Formula & Space group & System & Method & Remark & Result \\
\hline
w-Al$_{0.75}$Sc$_{0.25}$N:Gd with Gd at 8.33% of cation sites & - & stress-free, one quasi-random Al32Sc12Gd4N48 cell, lowest unconstrained path found for polarization reversal in 48 formula units & DFT (LDA) & not checked against measurements & switching barrier 63.8 meV per formula unit \\
single Sr atom on freestanding monolayer 1H-MoS$_2$ with one Mo and three adjacent S atoms removed from the upper face & - & - & rev-vdW-DF2 on r²SCAN+rVV10 geometries & the same calculation in r2SCAN+rVV10 missed its lab check & binding energy (at its deepest site, against the free atom, positive if bound) 3.90 eV; energy relative to the free atom (at the transition state for passing through) -1.79 eV; energy relative to an adatom on the pristine sheet (at its deepest site) -2.71 eV; energy relative to an adatom on the pristine sheet (at the transition state for passing through) -0.60 eV \\
cubic BAs & F-43m & Se on As's site, with the pure elements as reservoirs & hybrid DFT (HSE06) & not checked against measurements & formation energy with Fermi level in mid gap 1.38 eV; most stable charge with Fermi level in mid gap 1 e; formation energy with Fermi level at valence band top (charge +1) 0.46 eV; formation energy with Fermi level at valence band top (charge 0) 2.27 eV \\
methylated amorphous SiO$_2$ as a model for SiOCH, with 2.8 Si–CH$_3$ nm⁻² and 1.4 OH nm⁻² & - & reaction O-H* + Ge2H6 → O-GeH2(GeH3)* + H2, 1.45 nm² cell & ωB97M-V//r²SCAN+rVV10 & r2SCAN+rVV10 missed its lab check on barriers; one patch of a glass that a learned potential made; the slab may have a lower form & activation barrier (from the adsorbed state) 2.18 eV; transition-state energy (relative to the separated reactants) 1.69 eV \\